Simulation summary

| Crystal | Case | Theory | Remark | Result |
|---|---|---|---|---|
| reaction Mo(HN(CH3)2)(N(CH3)2)N* → Mo(N(CH3)2)N* + HN(CH3)2* on Mo/N-terminated β-Mo2N(001) | - | harmonic transition-state theory on r²SCAN+rVV10//rev-vdW-DF2 | the same calculation in rev-vdW-DF2 missed its lab check on barriers | lg(k<sub>fwd</sub>/s⁻¹) at 200 °C 2.9; lg(k<sub>fwd</sub>/s⁻¹) at 300 °C 4.8; lg(k<sub>fwd</sub>/s⁻¹) at 400 °C 6.1; log10(k<sub>rev</sub>/s⁻¹) at 300 °C, per site at unit coverages 3.6 |
| C2* → 2 C* on the W(110) surface | - | harmonic transition-state theory on optB88-vdW//rev-vdW-DF2 | the same calculation in rev-vdW-DF2 missed its lab check on barriers | lg(k<sub>fwd</sub>/s⁻¹) at 200 °C -6.3; lg(k<sub>fwd</sub>/s⁻¹) at 300 °C -2.8; lg(k<sub>fwd</sub>/s⁻¹) at 400 °C -0.4; log10(k<sub>rev</sub>/s⁻¹) at 300 °C, per site at unit coverages -1.1 |
| reaction Hf(N(CH3)2)3(NH2)* → Hf(N(CH3)2)3* + NH2* on Hf/N-terminated HfN(100) | - | harmonic transition-state theory on RPBE//rev-vdW-DF2 | - | lg(k<sub>fwd</sub>/s⁻¹) at 200 °C 2.9; lg(k<sub>fwd</sub>/s⁻¹) at 300 °C 4.8; lg(k<sub>fwd</sub>/s⁻¹) at 400 °C 6.1 |
| cyclo[CH(O)CHCHCHCHCH](ads) + O(ads) → cyclo[CCHCH(O)CHCHCH](ads) + OH(ads) on Ir(111) | - | harmonic transition-state theory on RPBE//rev-vdW-DF2 | - | log10 of the forward rate constant in s⁻¹ at 200 °C, per site at unit coverages -4.1; log10 of the forward rate constant in s⁻¹ at 300 °C, per site at unit coverages -1.1; log10 of the forward rate constant in s⁻¹ at 400 °C, per site at unit coverages 1.1; log10(k<sub>rev</sub>/s⁻¹) at 300 °C, per site at unit coverages 5.1 |
| surface reaction AlF<sub>2</sub>I_ads → AlFI_ads + F_ads on CoAl(110), Al/Co termination | - | harmonic transition-state theory on optB88-vdW//rev-vdW-DF2 | the same calculation in rev-vdW-DF2 missed its lab check on barriers; a pose with a barely broken bond is lower | lg(k<sub>fwd</sub>/s⁻¹) at 200 °C 6.3; lg(k<sub>fwd</sub>/s⁻¹) at 300 °C 7.5; lg(k<sub>fwd</sub>/s⁻¹) at 400 °C 8.3 |
| Ru(10-11)-mediated conversion of Ru(cyclo[C(CHCH<sub>3</sub>)CHCHCHCHCH])(1,3-CHD)* to Ru(1,3-CHD)* and cyclo[C(CHCH<sub>3</sub>)CHCHCHCHCH]* | chd: 1,3-cyclohexadiene | harmonic transition-state theory on r²SCAN+rVV10//rev-vdW-DF2 | the same calculation in rev-vdW-DF2 missed its lab check on barriers; no saddle, and the path may rise further | lg(k<sub>fwd</sub>/s⁻¹) at 200 °C 10.8; lg(k<sub>fwd</sub>/s⁻¹) at 300 °C 11.1; lg(k<sub>fwd</sub>/s⁻¹) at 400 °C 11.3; log10(k<sub>rev</sub>/s⁻¹) at 300 °C, per site at unit coverages 7.9 |
| reaction SiCl<sub>3</sub>OH* → SiCl<sub>2</sub>OH* + Cl* on Ru/Si-terminated CsCl-type RuSi(110) | - | harmonic transition-state theory on RPBE//rev-vdW-DF2 | the reactant is unbound in this method, so this means little | lg(k<sub>fwd</sub>/s⁻¹) at 200 °C 2.2; lg(k<sub>fwd</sub>/s⁻¹) at 300 °C 3.9; lg(k<sub>fwd</sub>/s⁻¹) at 400 °C 5.1 |
| the reaction Ni(CO)4* → Ni(CO)3* + CO* on Ni/Si-terminated NiSi(111) | - | harmonic transition-state theory on optB88-vdW//rev-vdW-DF2 | the same calculation in rev-vdW-DF2 missed its lab check on barriers | lg(k<sub>fwd</sub>/s⁻¹) at 200 °C 10.3; lg(k<sub>fwd</sub>/s⁻¹) at 300 °C 10.8; lg(k<sub>fwd</sub>/s⁻¹) at 400 °C 11.1; log10(k<sub>rev</sub>/s⁻¹) at 300 °C, per site at unit coverages 4.2; log10 of the reactive uptake coefficient per gas-surface collision at T = 300 °C 0.0 |
| BHOC(CH<sub>3</sub>)(CHC(CH<sub>3</sub>)(O))* → BOC(CH<sub>3</sub>)(CHC(CH<sub>3</sub>)(O))* + H* on Ni(111) | - | harmonic transition-state theory on rev-vdW-DF2 | this method missed its lab check on barriers | lg(k<sub>fwd</sub>/s⁻¹) at 200 °C 11.8; lg(k<sub>fwd</sub>/s⁻¹) at 300 °C 12.2; lg(k<sub>fwd</sub>/s⁻¹) at 400 °C 12.5; log10(k<sub>rev</sub>/s⁻¹) at 300 °C, per site at unit coverages 10.7 |
| reaction cyclo[C(CH3)CH2CHCHCHCH]* → PhMe* + H* on Mo(110) | - | harmonic transition-state theory on rev-vdW-DF2 | this method missed its lab check on barriers | lg(k<sub>fwd</sub>/s⁻¹) at 200 °C 13.0; lg(k<sub>fwd</sub>/s⁻¹) at 300 °C 13.1; lg(k<sub>fwd</sub>/s⁻¹) at 400 °C 13.1; log10(k<sub>rev</sub>/s⁻¹) at 300 °C, per site at unit coverages 4.3 |
| cleavage of oxygen from surface-bound MoOI<sub>2</sub>, with MoI<sub>2</sub> and O both staying adsorbed, on Mo<sub>3</sub>Si(110) terminated by silicon | - | harmonic transition-state theory on r²SCAN+rVV10//rev-vdW-DF2 | the same calculation in rev-vdW-DF2 missed its lab check on barriers; the saddle has no imaginary mode on a rigid slab | lg(k<sub>fwd</sub>/s⁻¹) at 200 °C 2.9; lg(k<sub>fwd</sub>/s⁻¹) at 300 °C 4.6; lg(k<sub>fwd</sub>/s⁻¹) at 400 °C 5.7; log10(k<sub>rev</sub>/s⁻¹) at 300 °C, per site at unit coverages 7.2 |
| reaction Ta(N(CH3)2)4(NH)* → Ta(N(CH3)2)3(NH)* + N(CH3)2* on N-terminated ε-TaN(10-11) | - | harmonic transition-state theory on optB88-vdW//rev-vdW-DF2 | the same calculation in rev-vdW-DF2 missed its lab check on barriers; no saddle, as the path falls straight to the products | lg(k<sub>fwd</sub>/s⁻¹) at 200 °C 10.6; lg(k<sub>fwd</sub>/s⁻¹) at 300 °C 11.0; lg(k<sub>fwd</sub>/s⁻¹) at 400 °C 11.3; log10(k<sub>rev</sub>/s⁻¹) at 300 °C, per site at unit coverages -8.4 |
| bond cleavage in adsorbed HCO yielding CO* + H* on the Mo/Si termination of tetragonal MoSi<sub>2</sub>(110) | - | harmonic transition-state theory on r²SCAN+rVV10//rev-vdW-DF2 | the same calculation in rev-vdW-DF2 missed its lab check on barriers | lg(k<sub>fwd</sub>/s⁻¹) at 200 °C 2.0; lg(k<sub>fwd</sub>/s⁻¹) at 300 °C 4.1; lg(k<sub>fwd</sub>/s⁻¹) at 400 °C 5.6; log10(k<sub>rev</sub>/s⁻¹) at 300 °C, per site at unit coverages 0.7 |
| Rh(CH<sub>3</sub>C(O)CHC(CH<sub>2</sub>)O)(C<sub>2</sub>H<sub>4</sub>)<sub>2</sub>* → Rh(C<sub>2</sub>H<sub>4</sub>)<sub>2</sub>* + CH<sub>3</sub>C(O)CHC(CH<sub>2</sub>)O* on Rh(111) | - | harmonic transition-state theory on rev-vdW-DF2 | this method missed its lab check on barriers | lg(k<sub>fwd</sub>/s⁻¹) at 200 °C 9.0; lg(k<sub>fwd</sub>/s⁻¹) at 300 °C 9.8; lg(k<sub>fwd</sub>/s⁻¹) at 400 °C 10.4; log10(k<sub>rev</sub>/s⁻¹) at 300 °C, per site at unit coverages 8.9 |
| CCCC* → CCC* + C* on Si-terminated TiSi<sub>2</sub>(111) in the C54 structure | - | harmonic transition-state theory on optB88-vdW//rev-vdW-DF2 | the same calculation in rev-vdW-DF2 missed its lab check on barriers; the surface itself rearranges | lg(k<sub>fwd</sub>/s⁻¹) at 200 °C 1.1; lg(k<sub>fwd</sub>/s⁻¹) at 300 °C 3.2; lg(k<sub>fwd</sub>/s⁻¹) at 400 °C 4.8; log10(k<sub>rev</sub>/s⁻¹) at 300 °C, per site at unit coverages -1.1 |
| TiBr* dissociation to Ti* + Br* at the N/Ti-terminated TiN(100) surface | - | harmonic transition-state theory on RPBE//rev-vdW-DF2 | - | lg(k<sub>fwd</sub>/s⁻¹) at 200 °C 1.3; lg(k<sub>fwd</sub>/s⁻¹) at 300 °C 3.4; lg(k<sub>fwd</sub>/s⁻¹) at 400 °C 4.8; log10(k<sub>rev</sub>/s⁻¹) at 300 °C, per site at unit coverages 13.1 |
| the reaction CH3C(CH3)N* + O* → CH3C(CH2)N* + OH* on Co(0001) | - | harmonic transition-state theory on rev-vdW-DF2 | this method missed its lab check on barriers | log10 of the forward rate constant in s⁻¹ at 200 °C, per site at unit coverages 3.3; log10 of the forward rate constant in s⁻¹ at 300 °C, per site at unit coverages 4.9; log10 of the forward rate constant in s⁻¹ at 400 °C, per site at unit coverages 6.1; log10(k<sub>rev</sub>/s⁻¹) at 300 °C, per site at unit coverages 7.3 |
| the reaction ZrI4* → ZrI3* + I* on Si-terminated ZrSi2(021) (axes c < a < b) | - | harmonic transition-state theory on RPBE//rev-vdW-DF2 | - | lg(k<sub>fwd</sub>/s⁻¹) at 200 °C 8.6; lg(k<sub>fwd</sub>/s⁻¹) at 300 °C 9.2; lg(k<sub>fwd</sub>/s⁻¹) at 400 °C 9.7; log10(k<sub>rev</sub>/s⁻¹) at 300 °C, per site at unit coverages 3.9; log10 of the reactive uptake coefficient per gas-surface collision at T = 300 °C -3.5 |
| the reaction HCN* → CN* + H* on Si-terminated CoSi2(111) | - | harmonic transition-state theory on optB88-vdW//rev-vdW-DF2 | the same calculation in rev-vdW-DF2 missed its lab check on barriers | lg(k<sub>fwd</sub>/s⁻¹) at 200 °C 1.9; lg(k<sub>fwd</sub>/s⁻¹) at 300 °C 3.9; lg(k<sub>fwd</sub>/s⁻¹) at 400 °C 5.4; log10(k<sub>rev</sub>/s⁻¹) at 300 °C, per site at unit coverages 5.3; log10 of the reactive uptake coefficient per gas-surface collision at T = 300 °C -2.4 |
| the reaction Sc(CH3)I2* → ScI2* + CH3* on Al/Sc-terminated Al3Sc(111) | - | harmonic transition-state theory on optB88-vdW//rev-vdW-DF2 | the same calculation in rev-vdW-DF2 missed its lab check on barriers | lg(k<sub>fwd</sub>/s⁻¹) at 200 °C 6.3; lg(k<sub>fwd</sub>/s⁻¹) at 300 °C 7.4; lg(k<sub>fwd</sub>/s⁻¹) at 400 °C 8.2; log10(k<sub>rev</sub>/s⁻¹) at 300 °C, per site at unit coverages 9.9 |
| reaction Ni(CO)* → Ni* + CO* on Ni-terminated δ-Ni2Si(100) (axes b < a < c) | - | harmonic transition-state theory on rev-vdW-DF2 | this method missed its lab check on barriers | lg(k<sub>fwd</sub>/s⁻¹) at 200 °C 7.6; lg(k<sub>fwd</sub>/s⁻¹) at 300 °C 8.4; lg(k<sub>fwd</sub>/s⁻¹) at 400 °C 9.0; log10(k<sub>rev</sub>/s⁻¹) at 300 °C, per site at unit coverages 8.8 |
| reaction W(N(CH3)2)* → W* + N(CH3)2* on Si-terminated tetragonal WSi2(112) | - | harmonic transition-state theory on r²SCAN+rVV10//rev-vdW-DF2 | the same calculation in rev-vdW-DF2 missed its lab check on barriers; the saddle has no imaginary mode on a rigid slab; the barrier may be too low, as DFT didn't follow the whole path | lg(k<sub>fwd</sub>/s⁻¹) at 200 °C -3.6; lg(k<sub>fwd</sub>/s⁻¹) at 300 °C -1.1; lg(k<sub>fwd</sub>/s⁻¹) at 400 °C 0.8; log10(k<sub>rev</sub>/s⁻¹) at 300 °C, per site at unit coverages 5.4 |
| reaction Pt(CH3)(cod)* → Pt(cod)* + CH3* on Si-terminated PtSi(011) (axes b < a < c) | cod: 1,5-cyclooctadiene | harmonic transition-state theory on rev-vdW-DF2 | this method missed its lab check on barriers | lg(k<sub>fwd</sub>/s⁻¹) at 200 °C 8.8; lg(k<sub>fwd</sub>/s⁻¹) at 300 °C 9.4; lg(k<sub>fwd</sub>/s⁻¹) at 400 °C 9.8; log10(k<sub>rev</sub>/s⁻¹) at 300 °C, per site at unit coverages -3.9 |
| breakdown of CHCCHCC already adsorbed on Al/Ir-terminated IrAl(110) into CHCC* and CHC* | - | harmonic transition-state theory on r²SCAN+rVV10//rev-vdW-DF2 | the same calculation in rev-vdW-DF2 missed its lab check on barriers | lg(k<sub>fwd</sub>/s⁻¹) at 200 °C -10.2; lg(k<sub>fwd</sub>/s⁻¹) at 300 °C -6.1; lg(k<sub>fwd</sub>/s⁻¹) at 400 °C -3.2; log10(k<sub>rev</sub>/s⁻¹) at 300 °C, per site at unit coverages 2.4 |